Calculated properties

According to hybrid DFT (HSE06), ZrPdAgSn (space group F-43m) has a single-crystal elastic constant C44 of 65.67 GPa and a ν (Hill average) of 0.415.
According to PET-MAD-S 1.6 (machine-learned potential), NbAu3 (space group P4/mmm) has a single-crystal elastic constant C44 of 42.78 GPa, a ν (Hill average) of 0.371, an isotropic aggregate VP of 3.424 km s⁻¹, an aggregate shear-wave velocity VS of 1.552 km s⁻¹ and a θD^el of 199.5 K.
At the PET-OMAD-S (machine-learned potential) level, Hf2Mo3VC6 (space group P3m1) shows a single-crystal elastic constant C44 of 192.8 GPa, a ν (Hill average) of 0.274, an isotropic aggregate VP of 6.872 km s⁻¹, an aggregate shear-wave velocity VS of 3.836 km s⁻¹ and a θD^el of 579.7 K.
At the PET-OMat-S (machine-learned potential) level, Ag4SnBi (space group P4/mmm) shows a single-crystal elastic constant C44 of 19.49 GPa and a ν (Hill average) of 0.426.
At the PET-OMat-S (machine-learned potential) level, LaCu2P2 (space group I4/mmm) shows a single-crystal elastic constant C44 of 30.22 GPa, a ν (Hill average) of 0.311, an isotropic aggregate VP of 4.830 km s⁻¹, an aggregate shear-wave velocity VS of 2.531 km s⁻¹ and a θD^el of 327.6 K.
According to DFT (PBEsol), ordered Ba0.5Ca0.5As (space group P-6m2) has a single-crystal elastic constant C44 of 28.76 GPa, a ν (Hill average) of 0.266, an isotropic aggregate VP of 4.107 km s⁻¹, an aggregate shear-wave velocity VS of 2.320 km s⁻¹ and a θD^el of 245.9 K.
At the DFT (PBEsol) level, VMoF6 (space group R-3) shows a single-crystal elastic constant C44 of 47.70 GPa, a maximum atom-resolved spin moment of 1.852 Bohr magnetons, a ν (Hill average) of 0.124, an isotropic aggregate VP of 3.901 km s⁻¹, an aggregate shear-wave velocity VS of 2.556 km s⁻¹ and a θD^el of 351.7 K.
According to SevenNet-0 (machine-learned potential), Ba3NbSn2O9 (space group P-3m1) has a single-crystal elastic constant C44 of 71.45 GPa, a ν (Hill average) of 0.229, an isotropic aggregate VP of 5.501 km s⁻¹, an aggregate shear-wave velocity VS of 3.263 km s⁻¹ and a θD^el of 436.4 K.
According to MACE-MPA-0+D3(BJ) (machine-learned potential), ScAuO2 (space group R-3m) has a single-crystal elastic constant C44 of 13.66 GPa, a ν (Hill average) of 0.381, an isotropic aggregate VP of 4.560 km s⁻¹, an aggregate shear-wave velocity VS of 2.002 km s⁻¹ and a θD^el of 280.1 K.
According to PET-MAD-S 1.6 (machine-learned potential), CdLaZnIn2 (space group I-4m2) has a single-crystal elastic constant C44 of 12.98 GPa, a ν (Hill average) of 0.363, an isotropic aggregate VP of 3.549 km s⁻¹, an aggregate shear-wave velocity VS of 1.643 km s⁻¹ and a θD^el of 190.6 K.
At the DFT (LDA) level, MgTlBiCl6 (space group P312) (remark: doubtful: it relaxed to a cell whose proportions differ from the given one's by over 8%) shows a single-crystal elastic constant C44 of 9.45 GPa, a ν (Hill average) of 0.369, an isotropic aggregate VP of 2.775 km s⁻¹, an aggregate shear-wave velocity VS of 1.263 km s⁻¹ and a θD^el of 139.1 K.
According to DFT (PBEsol), TaIrCo4 (space group F-43m) has a single-crystal elastic constant C44 of 113.7 GPa, a maximum atom-resolved spin moment of 1.311 Bohr magnetons, a ν (Hill average) of 0.306, an isotropic aggregate VP of 5.343 km s⁻¹, an aggregate shear-wave velocity VS of 2.824 km s⁻¹ and a θD^el of 411.7 K.
At the hybrid DFT (HSE06) level, OsPdP (space group F-43m) shows a single-crystal elastic constant C44 of 71.84 GPa, a ν (Hill average) of 0.317, an isotropic aggregate VP of 5.679 km s⁻¹, an aggregate shear-wave velocity VS of 2.940 km s⁻¹ and a θD^el of 404.4 K.
According to SevenNet-0 (machine-learned potential), AgMg2GaO4 (space group I-42m) has a single-crystal elastic constant C44 of 48.79 GPa, a ν (Hill average) of 0.356, an isotropic aggregate VP of 5.787 km s⁻¹, an aggregate shear-wave velocity VS of 2.737 km s⁻¹ and a θD^el of 388.4 K.
According to PET-OMAD-S (machine-learned potential), PbGeSi4 (space group P3m1) has a single-crystal elastic constant C44 of 26.11 GPa, a ν (Hill average) of 0.292, an isotropic aggregate VP of 4.836 km s⁻¹, an aggregate shear-wave velocity VS of 2.623 km s⁻¹ and a θD^el of 305.3 K.
At the SevenNet-l3i5 (machine-learned potential) level, ScAgSSe (space group R3m) shows a single-crystal elastic constant C44 of 13.98 GPa, a ν (Hill average) of 0.367, an isotropic aggregate VP of 4.287 km s⁻¹, an aggregate shear-wave velocity VS of 1.964 km s⁻¹ and a θD^el of 232.2 K.
At the DFT (PBEsol) level, Ga4BAs3Sb2 (space group R3m) shows a single-crystal elastic constant C44 of 33.98 GPa, a ν (Hill average) of 0.270, an empirical-model Hv of 5.332 GPa, an isotropic aggregate VP of 4.535 km s⁻¹, an aggregate shear-wave velocity VS of 2.545 km s⁻¹ and a θD^el of 296.1 K.
According to PET-OMat-S (machine-learned potential), Mg2NiAu4 (space group I4/mmm) has a single-crystal elastic constant C44 of 50.99 GPa, a ν (Hill average) of 0.336, an isotropic aggregate VP of 3.560 km s⁻¹, an aggregate shear-wave velocity VS of 1.770 km s⁻¹ and a θD^el of 226.4 K.
At the PET-MAD-S 1.6 (machine-learned potential) level, ZrNbSiC (space group P-6m2) shows a single-crystal elastic constant C44 of 145.7 GPa, a ν (Hill average) of 0.260, an isotropic aggregate VP of 7.096 km s⁻¹, an aggregate shear-wave velocity VS of 4.040 km s⁻¹ and a θD^el of 542.0 K.
At the PET-OMAD-S (machine-learned potential) level, Sc5InN6 (space group P-3m1) shows a single-crystal elastic constant C44 of 115.7 GPa, a ν (Hill average) of 0.222, an isotropic aggregate VP of 8.527 km s⁻¹, an aggregate shear-wave velocity VS of 5.096 km s⁻¹ and a θD^el of 746.5 K.
At the Stillinger-Weber (force field) level, Zn6SSe2Te3 (space group P3m1) shows a single-crystal elastic constant C44 of 27.53 GPa, a ν (Hill average) of 0.322, an isotropic aggregate VP of 4.911 km s⁻¹, an aggregate shear-wave velocity VS of 2.517 km s⁻¹ and a θD^el of 286.4 K.
According to DFT (PBEsol), MoSi2-type FeAl2 has a single-crystal elastic constant C44 of 172.9 GPa, a ν (Hill average) of 0.203, an isotropic aggregate VP of 7.996 km s⁻¹, an aggregate shear-wave velocity VS of 4.883 km s⁻¹ and a θD^el of 692.2 K.
According to PET-OMat-S (machine-learned potential), Zr2Sn (space group P63/mmc) has a single-crystal elastic constant C44 of 42.90 GPa, a ν (Hill average) of 0.289, an isotropic aggregate VP of 4.733 km s⁻¹, an aggregate shear-wave velocity VS of 2.580 km s⁻¹ and a θD^el of 304.2 K.
At the PET-MAD-S 1.6 (machine-learned potential) level, ordered ZrIn0.5Al0.5 (space group P4/mmm) shows a single-crystal elastic constant C44 of 74.26 GPa, a ν (Hill average) of 0.264, an isotropic aggregate VP of 4.984 km s⁻¹, an aggregate shear-wave velocity VS of 2.821 km s⁻¹ and a θD^el of 340.9 K.
According to PET-MAD-S 1.6 (machine-learned potential), InAu2ZnGa (space group P3m1) has a single-crystal elastic constant C44 of 11.51 GPa, a ν (Hill average) of 0.460, an isotropic aggregate VP of 2.761 km s⁻¹, an aggregate shear-wave velocity VS of 0.754 km s⁻¹ and a θD^el of 94.52 K.
At the PET-OMat-S (machine-learned potential) level, LaTi2Ga4 (space group I4/mmm) shows a single-crystal elastic constant C44 of 25.68 GPa and a ν (Hill average) of 0.303.
At the PET-OMat-S (machine-learned potential) level, K2CdGeCl6 (space group R3) shows a single-crystal elastic constant C44 of 4.98 GPa, a ν (Hill average) of 0.389, an isotropic aggregate VP of 3.470 km s⁻¹, an aggregate shear-wave velocity VS of 1.480 km s⁻¹ and a θD^el of 162.9 K.
According to DFT (PBEsol), ScAlIn (space group F-43m) has a single-crystal elastic constant C44 of 39.51 GPa, a direction-averaged Drude plasma frequency of 3.939 eV, a direction-averaged resistivity scaling figure of merit (ρ0λ) of 14.18 10⁻¹⁶ Ω m², a ν (Hill average) of 0.262, an isotropic aggregate VP of 4.973 km s⁻¹ and an aggregate shear-wave velocity VS of 2.823 km s⁻¹.
At the DFT (PBEsol) level, Mg2ScPd (space group F-43m) shows a single-crystal elastic constant C44 of 42.38 GPa, a direction-averaged Drude plasma frequency of 4.221 eV, a direction-averaged resistivity scaling figure of merit (ρ0λ) of 11.34 10⁻¹⁶ Ω m², a ν (Hill average) of 0.342, an isotropic aggregate VP of 4.947 km s⁻¹ and an aggregate shear-wave velocity VS of 2.425 km s⁻¹.
At the DFT (PBEsol) level, TiCu2Al (space group F-43m) shows a single-crystal elastic constant C44 of 93.06 GPa, a direction-averaged Drude plasma frequency of 4.010 eV, a direction-averaged resistivity scaling figure of merit (ρ0λ) of 11.41 10⁻¹⁶ Ω m² and a ν (Hill average) of 0.351.
According to GFN1-xTB (tight binding), InAl4P3As2 (space group R3m) has a single-crystal elastic constant C44 of 22.01 GPa, a ν (Hill average) of 0.321, an empirical-model Hv of 4.116 GPa, an isotropic aggregate VP of 5.479 km s⁻¹, an aggregate shear-wave velocity VS of 2.814 km s⁻¹ and a θD^el of 332.6 K.
At the PET-OMat-S (machine-learned potential) level, Y3Pt2NiGa3 (space group P-62m) shows a single-crystal elastic constant C44 of 53.91 GPa, a ν (Hill average) of 0.354, an isotropic aggregate VP of 3.989 km s⁻¹, an aggregate shear-wave velocity VS of 1.894 km s⁻¹ and a θD^el of 236.6 K.